Simulation summary

crystal  system  theory  F-Si distance at the transition state (a bond that the reaction forms) [Å]  Si-Cl distance at the transition state (a bond that the reaction breaks) [Å]  lower bound on the transition state's imaginary frequency [cm-1]  zero-point correction to the transition-state energy (relative to the separated reactants) [eV]
β-Si3N4(0001) (surface coverage per nm²: 6.0 Cl, 6.0 NH)  reaction MoF6 → MoF5(Cl)* + F* (in which the surface's Si-Cl bond parts, with what it took from the surface in brackets), 1.50 nm² cell  r2SCAN+rVV10  1.91  2.49  96  0.04